DFT results

With r²SCAN, we obtain for trigonal TiSiC₂ (P3m1, trigonal) (fixed NbSiC₂ cell) a calculated band gap of 1.17 eV.
Calculations on tetragonal NiCo₂Fe₂ (I4mm, tetragonal) with EAM (force field) yield a shear modulus (Hill average) of 53.84 GPa, a Young's modulus (Hill average) of 145.6 GPa, an elastic constant C11 of 181.2 GPa, an elastic constant C12 of 153.9 GPa, an elastic constant C13 of 156.1 GPa and an elastic constant C33 of 187.5 GPa.
With PBE, we obtain for tetragonal Sb₂CoNiO₆ (P4mm, tetragonal) a net magnetic moment of 0.12 μB/atom.
Calculations on β-AlGaO₃ (C2/m, monoclinic) (under biaxial strain of +2.4% in the (010) plane) with GLLB-SC yield a hole mass (harmonic mean over directions) of 5.980 m_e.
With HSE06@PBE, we obtain for a two-dimensional structure of Sn₃CdO₄ (uniaxial ΔL/L_0 = +2% along the in-plane direction orthogonal to a shortest lattice vector) a calculated band gap of 2.66 eV.
With LDA, we obtain for monoclinic ordered Mg₀.₃₇₅Zn₀.₆₂₅O (Cm, monoclinic) a mean electron effective mass of 0.22 m_e.
With PBEsol, we obtain for trigonal ordered Ta₀.₅Nb₀.₅N (P3m1, trigonal) a volume of 12.8 Å³/atom.
Calculations on tetragonal ordered Mg₀.₅Cd₀.₂₅Zn₀.₂₅O (P4/mmm, tetragonal) with SevenNet-l3i5 (machine-learned potential) yield an elastic constant C44 of 73.10 GPa, a Poisson's ratio (Hill average) of 0.312, a longitudinal speed of sound in a polycrystal of 6.754 km/s, a transverse speed of sound in a polycrystal of 3.533 km/s and an elastic Debye temperature of 528.3 K.